DFT (r2SCAN) run on V2Co3Ni [Cmmm], at 2.5 GPa finished: density of states within about 0.2 eV of the Fermi level = 1.115 states/eV per atom
rVV10 run on monoclinic Cl2Pb2Te [C2/m] finished: highest zone-centre vibration of the computed cell = 171.3 cm⁻¹
DFT-PBEsol run on cubic AgF6Te [Fm-3m], +1.6% biaxial strain in the (111) plane finished: volume = 19.8 Å³/atom
optB88-vdW run on orthorhombic O5VW [Amm2] finished: net magnetic moment = 0.12 μB/atom